* D03-ordered CoFe₃: r2SCAN meta-GGA magnetization M 2.43 Bohr magnetons per atom [expt.: CoFe3 (phase not stated): saturation moment per atom 2.5 μB (approximate peak value of Fe-Co alloys near this composition)]
* F₅IrTi (No. 15): r²SCAN+U magnetization M 0.00 Bohr magnetons per atom
* In₂PtTe₅ (No. 160): r²SCAN+rVV10 magnetization M 0.00 Bohr magnetons per atom
* Fe₂GaRu₃ (No. 164), transition: Néel: r²SCAN linear response molecular-field Néel point from a linear-response calculation 623 K
* GaOSc (No. 148): r2SCAN meta-GGA average volume per atom 14.1 Å³ per atom
* FeLu₄O₁₀Sb (No. 14): r²SCAN+U magnetization M 0.00 Bohr magnetons per atom
* WC-type ruthenium monoboride, treated as non-magnetic: r2SCAN meta-GGA average volume per atom 10.1 Å³ per atom
* BaHfSeS2 (P212121): r²SCAN+rVV10 magnetization M 0.00 Bohr magnetons per atom
* Li2FeIn2O5 (Cm): r²SCAN+U ΔHf -1.89 eV atom⁻¹
* Bi₄In₃LiZn (No. 156), (0001) slab: r²SCAN+rVV10 γ_surf 0.34 J/m2
* LiSc4AlO8 (F-43m), no spin: r²SCAN+U calculated E_gap 4.40 eV
* Cs₂HgS₂ (No. 12): AFQMC on cohesion (against r²SCAN+rVV10) AFQMC correction to the cohesive energy -0.09 eV atom⁻¹
* AgBSe₃Zn (No. 20): r²SCAN+rVV10 ΔHf -0.34 eV atom⁻¹
* Co₂IrSn (No. 166): r2SCAN meta-GGA average volume per atom 15.2 Å³ per atom
* BiSb₃Th₃ (No. 161), (112̄0) slab: r²SCAN+rVV10 γ_surf 1.22 J/m2
* AlO₄SbSr (No. 129): r2SCAN meta-GGA magnetization M 0.00 Bohr magnetons per atom
* CoMgRh₂ (No. 225), double counting: fixed, bands: r2scan, kelvin: 600: r²SCAN+DMFT at 600 K with a fixed double counting percentage of magnetic-ion-derived states at the poorer edge of the DMFT gap Eg, reported as 0 if Eg is zero or set by a wide band 0.00 %
* Co₃In₂P₄ (No. 139): r²SCAN+rVV10 crystal density 6.81 g cm⁻³, decomposition energy ΔEd (compound minus competing phases) 342 meV/atom, crystal binding energy relative to isolated atoms 3.92 eV atom⁻¹, D(EF) 0.43 per eV per atom
* La₂O₅Sb (No. 2): r²SCAN+rVV10 decomposition energy ΔEd (compound minus competing phases) 52 meV/atom
* Co₂F₁₂NbZr (No. 148): r²SCAN+U+rVV10 calculated E_gap 0.80 eV
* F₉LiMn₂ (No. 150): HSE06 hybrid DFT maximum magnetic moment on an individual atom 2.43 μ_B, magnetization 0.00 T, ferromagnetic stabilization energy relative to the lowest competing magnetic order -7 meV per magnetic atom
* Zn3CoTe5 (P3): r²SCAN+rVV10 average volume per atom 26.4 Å³ per atom
* CoSiO4 (I-4): HSE06 hybrid DFT calculated lowest direct bandgap 2.51 eV
* CrIr₂Ti (No. 139), (001) slab: r2SCAN meta-GGA γ_surf 2.70 J/m2
* SrCo2Rh3 (P6/mmm): r2SCAN meta-GGA average volume per atom 16.8 Å³ per atom
* ScF₃ (scandium fluoride) (No. 182): r2SCAN meta-GGA crystal density 3.10 g cm⁻³, decomposition energy ΔEd (compound minus competing phases) 18 meV/atom, crystal binding energy relative to isolated atoms 5.90 eV atom⁻¹ [expt.: ScF3 (Pm-3m): density 2.5 g/cm³, cohesive energy 5.86 eV per atom (heats of formation)]
* GeMn₂ (No. 129): the learned potential PET-OMATPES, at its own relaxed structure and not DFT's MLIP-relaxed volume 15.16 Å³ per atom, MLFF-predicted E_form after MLFF relaxation -0.268 eV atom⁻¹, MLIP energy above competing phases (MLIP-relaxed structures) 0.0 meV/atom
* HfLaMnO₅ (No. 129): r²SCAN+U average volume per atom 15.3 Å³ per atom
* FeCoGe2 (R-3m): r2SCAN meta-GGA ΔHf -0.09 eV atom⁻¹
* BaMo₂N₄ (No. 36), treated as non-magnetic: r2SCAN meta-GGA crystal density 6.44 g cm⁻³, crystal binding energy relative to isolated atoms 5.24 eV atom⁻¹, D(EF) 0.563 per eV per atom
* CGeMn₂ (No. 194): DFT (PBEsol) maximum magnetic moment on an individual atom 1.40 μ_B, magnetization 0.00 T, abs((N_↑ − N_↓)/(N_↑ + N_↓)) at EF 0.00 %, ferromagnetic stabilization energy relative to the lowest competing magnetic order -39 meV per magnetic atom
* RuSb2O6 (P42/mnm), (101) surface: r2SCAN meta-GGA work function Φ 4.71 eV